First-principles data

## single fluorine adatom supported on monolayer PtSe2 in the 1T phase
r²SCAN+rVV10 results
remark: may depend on the cell and k-mesh
nearest-neighbor Se distance at the saddle point of the minimum-barrier hop: 2.27 Å
hTS of the easiest hop (zero at the clean surface's outermost atom): 1.22 Å
q_Bader(TS), lowest-barrier hop: -0.64 e
abs(μ_spin) on the adatom (Hirshfeld, easiest-hop saddle): 0.00 μB